Within RPBE on rescaled r2SCAN geometries, TaSi2 (tantalum disilicide) [P6_222, no. 180] (remark: not checked against measurements) is found to have a bulk ballistic G/A along [11-20] (T = 300 K) of 0.370 ×10¹⁵ S/m².
Within ωB97M-V//ωB97X-D3(BJ), the gas-phase dissociation Ir(Me-amd)(C2H4)2⁻ → Ir(C2H4)2⁻ + Me-amd (Me-amd: N,N'-dimethylacetamidinato) (remark: not checked against measurements) is found to have an E_diss at 0 K of 2.74 eV.